First-principles data

Compound; Symmetry; System; Theory; Remark; Average electron effective mass [m_e]
tetragonal ordered Al0.5Ga0.5P; P-4m2; -; DFT (PBE); doubtful; 0.48
monoclinic GaAl3AsSb3; Cm; -; PBE+D3(BJ); -; 0.06
monoclinic Zn3Sb2O8; C2/c; -; DFT (PBE); -; 0.30
zinc-blende AlP; F-43m; +3.6% uniaxial strain along [110]; DFT-LDA; doubtful: the result may have an error that comes from the set-up or the analysis; 0.34
berlinite AlPO4; P3_221; at 10 GPa; DFT (PBE); -; 0.48
orthorhombic Ca2SrTi3O9; Amm2; uniaxially strained by -1.5% along [100]; DFT (PBEsol); -; 0.66
rhombohedral InAlO3; R32; -; DFT (PBE); -; 0.25
rhombohedral SnHf5N8; R-3m; -3% equibiaxial strain in (0001), other strain components zero; DFT (PBE); -; 0.38